## CSi₇ (R3, no. 146)
r2SCAN meta-GGA results
cell volume per atom: 15.9 A^3/atom